Calculated properties

PBEsol gives selenium on the aluminum site (Se_Al) in gahnite (ZnAl2O4) (1 out of 16) a substitutional energy of 9.6 eV.